Q: What does HSE06 give for Mg2NiCu2Si (space group C2/m, No. 12)?
A: The net magnetic moment μ is 0.00 μB/atom.

Task: estimate the r2SCAN result for CsSrMnCrN4 (space group P2_1/m, No. 11).
Answer: net magnetic moment μ 0.00 μB/atom

Q: What does r2SCAN give for K2CN2 (space group C2/m, No. 12)?
A: The net magnetic moment μ is 0.00 μB/atom.

Task: estimate the r2SCAN result for hexagonal KLaF4 (space group P-6, No. 174).
Answer: net magnetic moment μ 0.00 μB/atom

Task: estimate the r2SCAN result for Gd2O3 (space group R-3c, No. 167).
Answer: net magnetic moment μ 0.00 μB/atom

Q: What does PBEsol give for BaAc4NiS4 (space group Cmcm, No. 63)?
A: The net magnetic moment μ is 0.00 μB/atom.

Task: estimate the r2SCAN+rVV10 result for NbCl3 (space group Amm2) (remark: the magnetic order is undecided).
Answer: net magnetic moment μ 0.00 μB/atom

Q: What does r2SCAN+rVV10 give for LiHg2InTe4 (space group I-4, No. 82)?
A: The net magnetic moment μ is 0.00 μB/atom.

Q: What does r2SCAN give for LiSrLa3ZnSb2O12 (space group P2_1, No. 4)?
A: The net magnetic moment μ is 0.00 μB/atom.

Q: What does r2SCAN give for GaZr4P2Te4 (space group Pmma, No. 51)?
A: The net magnetic moment μ is 0.00 μB/atom.

Q: What does r2SCAN+U+rVV10 give for Ba3Fe2O5Br2 (space group I2_13, No. 199)?
A: The net magnetic moment μ is 0.00 μB/atom.

Task: estimate the r2SCAN result for CsLa5Ge2Te4 (space group P-3m1, No. 164).
Answer: net magnetic moment μ 0.00 μB/atom

Task: estimate the r2SCAN result for Tl8Al4Si2Te3Se11 (space group P1).
Answer: net magnetic moment μ 0.00 μB/atom

Q: What does r2SCAN+rVV10 give for CsLa2ThSb2Te2 (space group R-3m)?
A: The net magnetic moment μ is 0.00 μB/atom.

Q: What does r2SCAN give for Sc2FeGe2 (space group C2/m)?
A: The net magnetic moment μ is 0.00 μB/atom.

Task: estimate the r2SCAN+rVV10 result for CsKIn2Sb2Te2 (space group P-1).
Answer: net magnetic moment μ 0.00 μB/atom

Q: What does r2SCAN give for LiCuMgSe2 (space group P3m1, No. 156)?
A: The net magnetic moment μ is 0.00 μB/atom.

Q: What does r2SCAN give for Fe2CoSn (space group Cmcm)?
A: The net magnetic moment μ is 1.85 μB/atom.

Q: What does r2SCANh give for LaNb2O6 (space group Pmma, No. 51)?
A: The net magnetic moment μ is 0.06 μB/atom.

Task: estimate the r2SCAN result for K3Ga3As4O12 (space group I-43d).
Answer: net magnetic moment μ 0.00 μB/atom

Task: estimate the r2SCAN result for NaTi4Ta14Re16Bi4 (space group P4/mmm).
Answer: net magnetic moment μ 0.00 μB/atom

Q: What does r2SCAN+rVV10 give for zinc-blende GaAs?
A: The net magnetic moment μ is 0.00 μB/atom.

Task: estimate the PBEsol result for Zr4NbHgCdTlB8 (space group P3m1, No. 156).
Answer: net magnetic moment μ 0.00 μB/atom

Q: What does r2SCAN give for Zr3Co4Si4 (space group Immm, No. 71)?
A: The net magnetic moment μ is 0.00 μB/atom.

Task: estimate the r2SCAN result for KZr2N3 (space group P-3m1, No. 164).
Answer: net magnetic moment μ 0.00 μB/atom

Task: estimate the r2SCAN+rVV10 result for Zn5Al (space group P63/mmc).
Answer: net magnetic moment μ 0.00 μB/atom

Q: What does r2SCAN+U give for Co3(BO3)2 (space group Pnnm, No. 58) (remark: the magnetic order is undecided)?
A: The net magnetic moment μ is 0.27 μB/atom.

Task: estimate the r2SCAN+rVV10 result for RaAc5Sb2Te4 (space group P4/mmm).
Answer: net magnetic moment μ 0.00 μB/atom

Task: estimate the r2SCAN result for Mg10Hg2B18O39 (space group P3m1, No. 156).
Answer: net magnetic moment μ 0.00 μB/atom

Task: estimate the r2SCAN result for Cu6MnSb6SiF42 (space group R-3, No. 148) (remark: the magnetic order is undecided).
Answer: net magnetic moment μ 0.09 μB/atom

Q: What does r2SCAN give for cubic Rb2Se?
A: The net magnetic moment μ is 0.00 μB/atom.

Task: estimate the r2SCAN+rVV10 result for CsLi2TlTiO4 (space group P1).
Answer: net magnetic moment μ 0.00 μB/atom